First-principles data

Crystal  Space group  Case  Theory  Remark  Result
Mo (molybdenum)  Im-3m, #229  interstitial H paired with W substituting for Mo, 108-site supercell, 1.84 Å apart, sharing 2 host neighbours, H beside 3 Mo  r²SCAN  -  shortest hydrogen-molybdenum distance 1.83 Å
O interstitial in amorphous Ga-Zn-O (Ga:Zn = 1:1)  -  mean over sites  HSE  a learned potential made the glass; not checked against measurements; a lower hop is often missed  lowest single-hop barrier (charge -2, the spare oxide ion moves on) 0.85 eV
N2O* → NO* + N* step on an Ru(0001) slab with 1.9 chd per nm² already adsorbed  -  1.59 nm² cell, chd: 1,3-cyclohexadiene  optB88-vdW//rev-vdW-DF2  the same calculation in rev-vdW-DF2 missed its lab check on clean surfaces' barriers; the clean surface's value is doubtful; the clean surface's cell may differ in width  coverage-induced shift of the transition-state energy from its clean-surface value, both relative to the gas phase -0.24 eV
reaction NH3* + O* → NH2* + OH* on Rh(111) precovered with 11.9 O per nm²  -  1.01 nm² cell  harmonic transition-state theory on rev-vdW-DF2  this method missed its lab check on clean surfaces' barriers  log10 of the forward rate constant in s⁻¹ at 200 °C, per site at unit coverages -4.0; log10 of the forward rate constant in s⁻¹ at 300 °C, per site at unit coverages -1.1; log10 of the forward rate constant in s⁻¹ at 400 °C, per site at unit coverages 0.9; log₁₀(k_−1/s⁻¹), reverse step, per site with θ = 1 for each reacting adsorbate, T = 300 °C 6.7
Ta substituting for Si at the coincidence interface of Si-terminated CoSi2(111) with Ta-terminated WC-type TaN(0001)  -  one solute atom per 0.86 nm², matched at 7:12 surface cells, rotated by 10.9°, TaN strained by -2.2% and -2.2%  RPBE  the same calculation in r2SCAN missed its lab check; an idealized interface, with no sites tried inside the TaN; the conductor would break within itself first  Rice-Wang embrittlement energy per solute atom, signed negative for embrittlers and positive for cohesion enhancers, solute ending up on the CoSi2 fracture surface 0.25 eV
aqueous cleavage of the Ti-N bond of Ti(OH)3-NHTi(OH)3 (a cluster model of the oxidised surface of a nitride of Ti) by water (helped by NH3)  -  3 further explicit waters, etchant at 1 mol/L, hydrolysis  ωB97M-V/C-PCM//B3LYP-D4  this method missed its lab check; the metal has fewer neighbors than in many solids, so may react far more easily than its film; the metal may hold too few waters; ωB97M-V's barriers on metals are below measured ones; forms with a further bridge, which can be much lower, were left out  Gibbs energy of activation at 25 °C taken as the largest increase from the reactants or any preceding minimum 6.4 kJ/mol; log10 of the pseudo-first-order Eyring rate constant per bond in s⁻¹ at 25 °C and 1 mol/L etchant 11.7
splitting of chemisorbed CH2NH2 into adsorbed CH2NH and a hydrogen adatom on Si-terminated Mo5Si3(110)  -  -  optB88-vdW//rev-vdW-DF2  not checked against measurements  ΔEr (each adsorbed species calculated separately) -0.68 eV
SiHMe3 adsorbed on hydroxylated bixbyite In2O3(111), with 3.4 bridging OH per nm²  -  coverage 0.56 per nm², intact  HSE06-D3//r²SCAN+rVV10  not checked against measurements; at best metastable, as a reacted form is lower in r2SCAN+rVV10  E_ads (negative for stable adsorption) -0.84 eV